Simulation summary

* bare GaN(10-10), surface Ga atom (bonded to 3 N, and to Cl of the adsorbate; 0.1 Å below the adsorbate-free surface's top heavy atom; Ga-N 1.89 to 1.99 Å, Ga-adsorbate Cl 2.25 Å; one of 2 alike) beside intact adsorbed TaCl5, coverage 1.01 per nm²: r²SCAN on r²SCAN+rVV10 geometries (remark: partly dissociated, with a bond stretched by over 18%) Bader atomic charge q(Ga) in the electronic ground state 1.60 e, final-state partial charge on Ga from Bader analysis, including the charge of the core hole 1.90 e
* zinc-blende GaAs (F-43m), Si on As's site next to Te on As's site, charge 0: r2SCAN Ga Bader charge (one atom, 1.5 Å from the defect center) 0.45 e, mean QTAIM charge q(Ga) of 2 atoms 3.1 Å from the centre of the defect 0.50 e, mean QTAIM charge q(Ga) of 2 atoms 3.3 Å from the centre of the defect 0.65 e, Ga Bader charge (one atom, 4.2 Å from the defect center) 0.50 e, mean QTAIM charge q(As) of 2 atoms 4.5 Å from the centre of the defect -0.67 e, Ga Bader charge (one atom, 4.5 Å from the defect center) 0.65 e
* bare (0001)-oriented β-Si₃N₄ surface, Ga atom (in C2H5Ga; bonded to C, and to 3 N of the surface) of reacted GaEt3 (split into C2H5Ga (on N) and 2 × C2H5 (on Si)), adsorption density 0.67 nm⁻²: r²SCAN on r²SCAN+rVV10 geometries (remark: the surface is metastable, as it has a lower form; other products may be lower) Bader atomic charge q(Ga) in the electronic ground state 1.50 e, final-state partial charge on Ga from Bader analysis, including the charge of the core hole 1.75 e, Bader electrons gained by the adsorbate upon core-hole creation (overestimates the charge transfer) 0.47